First-principles data

HSE06 hybrid DFT run on Sn₃Ge₉Si₂ (P1, no. 1), neutral Si-on-Sn antisite (site 1 of 3), 28-atom supercell, elemental reference states (remark: doubtful: it includes the strain energy of another functional's geometry) finished: defect formation energy = 0.01 eV
DFT (PBEsol) run on Cd2STe (R3m), neutral Cu interstitial, 48-atom cell, from the pure elements finished: defect formation energy = 1.48 eV
HSE06 hybrid DFT run on Ga₂Cu₇Ca₃ (C2/m, no. 12), neutral vacancy on the Cu sublattice (7-fold site), 36-atom supercell, elemental reference states (remark: doubtful: it includes the strain energy of another functional's geometry) finished: defect formation energy = 0.80 eV
vdW-DF-C09 run on InSbCl₆ (P312, no. 149), neutral O at an interstitial site, 24-atom supercell, elemental reference states (remark: doubtful: it includes the strain energy of another functional's geometry) finished: defect formation energy = 0.43 eV
SevenNet-0 (machine-learned potential) run on ZnPdRh₂Sc₄ (R3̄m, no. 166), neutral vacancy on the Zn sublattice, 32-atom supercell, elemental reference states finished: defect formation energy = 0.99 eV
SOGGA run on Y8SiAs4S3 (R-3m), neutral S-on-As antisite (site 1 of 2), 32-atom cell, from the pure elements (remark: doubtful: it includes the strain energy of another functional's geometry) finished: defect formation energy = -0.94 eV
PET-OMAD-S (machine-learned potential) run on LaAlGe (P63/mmc), neutral Al-on-Ge antisite, 48-atom cell, from the pure elements finished: defect formation energy = 0.79 eV
HSE06 hybrid DFT run on Ga₇P₃As₂Sb₂ (Cm, no. 8), neutral vacancy on the Ga sublattice (next to 4 Sb), 42-atom supercell, elemental reference states (remark: doubtful: it includes the strain energy of another functional's geometry) finished: defect formation energy = 0.98 eV
SevenNet-l3i5 (machine-learned potential) run on AlCoIrTa (R3m, no. 160), neutral vacancy on the Ir sublattice, 32-atom supercell, elemental reference states finished: defect formation energy = 1.02 eV
DFT (PBEsol) run on MnMg₆O₈ (Fm3̄m, no. 225), neutral interstitial O, 30-atom supercell, elemental reference states finished: defect formation energy = 2.22 eV
PET-MAD-S 1.6 (machine-learned potential) run on MgLa2Pt3Zn4 (P-4m2), neutral Zn interstitial, 30-atom cell, from the pure elements finished: defect formation energy = 0.79 eV
MACE-MPA-0 (machine-learned potential) run on ordered Sr₀.₅Ca₀.₅S₀.₅Se₀.₅ (R3m, no. 160), neutral S-on-Se antisite, 28-atom supercell, elemental reference states finished: defect formation energy = -0.19 eV